## Ba2MgSb2 (Cmc2_1)
AK13 results
m_e*: 0.46 m_e

## KNaI2Cl4 (P-1)
r2SCAN+D4 results
m_e*: 0.97 m_e

## CaGa2Se4 (I422)
DFT-PBEsol results
m_e*: 0.30 m_e

## Al4InP4Sb (I-4)
rev-vdW-DF2 results
remark: doubtful
m_e*: 0.34 m_e

## Ba2AlTaO6 (P4/mmm)
DFT-PBEsol results
remark: doubtful
m_e*: 0.41 m_e

## Y2SH4 (R-3m)
TM results
m_e*: 0.52 m_e

## Ba5SrSe2Te4 (C2/m)
DFT-PBEsol results
remark: doubtful
m_e*: 0.37 m_e

## MgZn4Te5 (I-4m2)
r2SCAN+rVV10 results
m_e*: 0.13 m_e

## Cu2InAlSe3S (P1)
HISS results
m_e*: 0.18 m_e

## MgZn3Se3Te (Amm2)
DFT-PBEsol results
m_e*: 0.12 m_e

## YNaSTe (Cmmm)
DFT-PBEsol results
m_e*: 0.32 m_e

## CuAgZnGeS4 (I-4)
DFT-PBEsol results
m_e*: 0.09 m_e

## CsAuZnSe2 (Cmme)
DFT-PBEsol results
remark: doubtful
m_e*: 0.29 m_e

## B2NP (Pmn2_1)
TASK results
m_e*: 0.57 m_e

## W3MoS7O (Pm)
rVV10 results
m_e*: 0.69 m_e

## BeAu2SiTe4 (I-4)
DFT-PBEsol results
remark: doubtful: the gap is so narrow that the bands may be inverted
m_e*: 0.04 m_e

## Cd6Se3TeS2 (P31m)
DFT-PBEsol results
m_e*: 0.07 m_e

## Ga3Al2N4P (Cm)
DFT-HSE06 results
m_e*: 0.22 m_e

## LiYPdSi (F-43m)
DFT-r2SCAN results
m_e*: 0.44 m_e

## Bi2InTeSe3Cl (Cm)
MS-PBEl results
m_e*: 0.25 m_e

## Al2SiSe (I-42d)
TASK results
m_e*: 0.35 m_e

## NaHgSbO4 (I-4)
DFT-PBEsol results
m_e*: 0.39 m_e

## SrCaPBr (R3m)
mBEEF results
m_e*: 0.53 m_e

## KRb2Cu3P2 (R-3m)
r2SCAN+rVV10 results
m_e*: 0.46 m_e